Computed values

Calculations on the Cl$_{\mathrm{C}}$–Sc$_{\mathrm{Si}}$ complex in 4H-CSi (P6$_3$mc) (4H polytype, charge -1, spin 1/2, on the hexagonal site of C and the quasi-cubic site of Si, about C1 symmetry, nucleus: C with 4 Si at 1.84 to 1.90 Å, 1.84 Å from the atom with the most spin) with DD-PBE0 on HSE06 geometries yield an isotropic HFCC for ¹³C of 30.9 MHz, a ¹³C anisotropic hyperfine parameter b (A∥ = a + 2b) of 1.84 MHz and a local spin population from Voronoi analysis of 0.028 electrons.
Calculations on the N$_{\mathrm{C}}$–O$_{\mathrm{C}}$ complex in C (Fd$\bar{3}$m) (charge 0, spin 1/2, about Cs symmetry, nucleus: C with 3 C at 1.47 to 1.49 Å, with the most spin) with DFT-HSE06 yield an isotropic HFCC for ¹³C of 176 MHz, a ¹³C anisotropic hyperfine parameter b (A∥ = a + 2b) of 77.3 MHz, a local spin population from Voronoi analysis of 0.653 electrons, a s-orbital spin population in the atom's PAW sphere of 0.038 electrons and a p-projected spin magnetization within the atom's PAW sphere of 0.423 electrons.